Computed values

Within DFT (r2SCAN), an O atom (bonded to 1 In and 2 Ga at 1.84 to 2.11 Å) (the lower in coupling of 2 such) in low-density amorphous InGaZnO4 (4.75 g/cm³) (sample 5, generated by quenching, no defect introduced) (remark: such values missed their lab check; a learned potential made the glass) is found to have a quadrupole coupling C_Q of ¹⁷O of 5.08 MHz and a field-gradient asymmetry η of 0.81. Within HSE06 on r2SCAN geometries, an O atom (bonded to 2 Ga and 1 Zn; 3.12 Å from the defect) at an O vacancy (charge 0; the missing O was bonded to 1 In, 1 Ga and 1 Zn; nearest metals Zn at 1.5 Å, Ga at 1.6 Å, In at 2.5 Å, Ga at 3.1 Å and Ga at 3.1 Å) in amorphous In-Ga-Zn oxide (In:Ga:Zn = 1:3:2) (remark: such values missed their lab check; a learned potential made the glass) is found to have a quadrupole coupling C_Q of ¹⁷O of 4.91 MHz. An O atom (bonded to 2 In and 1 Ga; 3.45 Å from the defect) at interstitial H (charge +1; as a hydroxyl; nearest metals Zn at 2.3 Å, Zn at 2.5 Å, Zn at 2.5 Å, In at 2.6 Å and Ga at 2.7 Å) in amorphous multicomponent oxide with In, Ga and Zn cations in a mole ratio of 1:1:4 was studied in HSE06 on r2SCAN geometries (remark: such values missed their lab check; a learned potential made the glass), where its quadrupole coupling C_Q of ¹⁷O equals 4.71 MHz. An O atom (bonded to 3 In and 1 Zn; 3.91 Å from the defect) at interstitial H (charge +1; as a hydroxyl; nearest metals In at 2.5 Å, In at 2.5 Å, In at 3.0 Å, In at 3.0 Å and In at 3.0 Å) in amorphous multicomponent oxide with In, Ga and Zn cations in a mole ratio of 5:1:3 was studied in LAK on r2SCAN geometries (remark: such values missed their lab check; a learned potential made the glass), where its quadrupole coupling C_Q of ¹⁷O equals 1.19 MHz. An O atom (bonded to 2 In and 1 Ga at 1.90 to 2.09 Å) in amorphous In-Ga mixed oxide with a molar In-to-Ga ratio of 3:1 (sample 2, generated by quenching, no defect introduced) was studied in HSE06 on r2SCAN geometries (remark: such values missed their lab check; a learned potential made the glass), where its quadrupole coupling C_Q of ¹⁷O equals 5.70 MHz. Within HSE06 on r2SCAN geometries, an O atom (bonded to 2 In, 1 Ga and 1 Zn; 3.19 Å from the defect) at an O vacancy holding one H (charge +1; as H on metal; the missing O was bonded to 1 In, 1 Ga and 2 Zn; nearest metals In at 1.9 Å, Zn at 2.0 Å, Zn at 2.1 Å, Ga at 2.2 Å and Ga at 3.6 Å) in amorphous multicomponent oxide with In, Ga and Zn cations in a mole ratio of 2:1:1 (remark: such values missed their lab check; a learned potential made the glass; the sign means little, as η is near 1) is found to have a quadrupole coupling C_Q of ¹⁷O of 1.29 MHz. An O atom (bonded to 2 In and 2 Zn; 3.31 Å from the defect) at an O vacancy holding one H (charge -1; as H on metal; the missing O was bonded to 1 In, 2 Ga and 1 Zn; nearest metals Ga at 1.3 Å, In at 1.7 Å, Zn at 2.7 Å, Ga at 3.1 Å and Zn at 3.3 Å) in amorphous multicomponent oxide with In, Ga and Zn cations in a mole ratio of 2:1:3 was studied in LAK on r2SCAN geometries (remark: such values missed their lab check; a learned potential made the glass; metals trap two of the electrons, and in HSE06 such forms are almost never as stable as charge +1; the sign means little, as η is near 1), where its quadrupole coupling C_Q of ¹⁷O equals -2.31 MHz. Within HSE06 on r2SCAN geometries, an O atom (bonded to 2 Ga and 1 Zn; to 2 Ga and 2 Zn without the defect; 3.73 Å from the defect) at interstitial H (charge -1; as a hydroxyl; nearest metals Zn at 2.2 Å, Ga at 2.3 Å, Zn at 2.5 Å, Zn at 2.6 Å and Zn at 2.7 Å) in amorphous Ga-Zn oxide (Ga:Zn = 1:5) (remark: such values missed their lab check; a learned potential made the glass; metals trap two of the electrons, and in HSE06 such forms are almost never as stable as charge +1; includes a lasting rearrangement of the glass) is found to have a quadrupole coupling C_Q of ¹⁷O of 4.42 MHz.